According to transition-state theory on ωB97M-V//r²SCAN+rVV10, tricarbonyl(trimethylenemethane)ruthenium adsorbed on a full inhibitor layer of aniline (bound by aniline + OH* → C6H6N* + H2O; 4.5 per nm²), less one molecule per cell, on amorphous Al2O3 with 7.2 OH per nm² (1.11 nm² cell, gas at 10 Pa) (remark: not checked against measurements; one patch of a glass that a learned potential made; the slab has a lower form; with estimated vibrations) has a log10 of the fractional coverage of physisorbed or chemisorbed intact molecules in equilibrium with the gas at 250 °C, not counting reactions of -9.1. According to transition-state theory on optB88-vdW//r²SCAN+rVV10, tris(dimethylamino)(methyl)silane adsorbed on amorphous SiO2 with 4.1 OH per nm² (1.45 nm² cell, gas at 10 Pa) (remark: not checked against measurements; one patch of a glass that a learned potential made; the slab has a lower form) has a log10 of the fractional coverage of physisorbed or chemisorbed intact molecules in equilibrium with the gas at 250 °C, not counting reactions of -3.0. According to transition-state theory on r²SCAN+rVV10, tricarbonyl(2,3-dimethylbutadiene)ruthenium adsorbed on a full inhibitor layer of butanethiol (bound by BuSH → C4H9S* + ½ H2; 5.7 per nm²) on bare Ru(0001) (1.57 nm² cell, gas at 10 Pa) (remark: not checked against measurements; with estimated vibrations) has a log10 of the fractional coverage of physisorbed or chemisorbed intact molecules in equilibrium with the gas at 250 °C, not counting reactions of -10.5. At the transition-state theory on r²SCAN+rVV10 level, HfI4 adsorbed on a full inhibitor layer of acetic acid (bound by AcOH → C2H3O2* + ½ H2; 6.7 per nm²) on Cu (111), bare (1.48 nm² cell, gas at 10 Pa) (remark: not checked against measurements; with estimated vibrations) shows a log10 of the fractional coverage of physisorbed or chemisorbed intact molecules in equilibrium with the gas at 250 °C, not counting reactions of -10.6. According to transition-state theory on rev-vdW-DF2//r²SCAN+rVV10, tetrakis(dimethylamido)molybdenum adsorbed on a full inhibitor layer of aniline (bound by aniline → C6H6N* + ½ H2; 4.5 per nm²) on bare TiN(100) (1.78 nm² cell, gas at 10 Pa) (remark: not checked against measurements; its electronic state is in doubt; with estimated vibrations) has a log10 of the fractional coverage of physisorbed or chemisorbed intact molecules in equilibrium with the gas at 250 °C, not counting reactions of -9.6. According to transition-state theory on optB88-vdW//r²SCAN+rVV10, (cyclopentadienyl)trimethoxohafnium adsorbed on a full inhibitor layer of (dimethylamino)trimethylsilane (bound by SiMe3(NMe2) → SiC5H14N* + ½ H2; 2.0 per nm²) on W (110), bare (1.48 nm² cell, gas at 10 Pa) (remark: not checked against measurements; with estimated vibrations) has a log10 of the fractional coverage of physisorbed or chemisorbed intact molecules in equilibrium with the gas at 250 °C, not counting reactions of -6.5. At the transition-state theory on rev-vdW-DF2//r²SCAN+rVV10 level, MoCl5 adsorbed on a full inhibitor layer of pinacolborane (bound by HBpin → BC6H12O2* + ½ H2; 2.6 per nm²), less one molecule per cell, on Mo (110), bare (1.54 nm² cell, gas at 10 Pa) (remark: not checked against measurements; with estimated vibrations) shows a log10 of the fractional coverage of physisorbed or chemisorbed intact molecules in equilibrium with the gas at 400 °C, not counting reactions of 0.0. According to transition-state theory on optB88-vdW//r²SCAN+rVV10, tetrakis(dimethylamido)hafnium adsorbed on a full inhibitor layer of 1,2,4-triazole (bound by triazole + NH2* → C2H2N3* + NH3; 3.4 per nm²), less one molecule per cell, on amorphous Si3N4 with 4.3 NH2 and 4.3 NH per nm² (1.16 nm² cell, gas at 10 Pa) (remark: not checked against measurements; one patch of a glass that a learned potential made; the slab has a lower form; with estimated vibrations) has a log10 of the fractional coverage of physisorbed or chemisorbed intact molecules in equilibrium with the gas at 250 °C, not counting reactions of -5.0.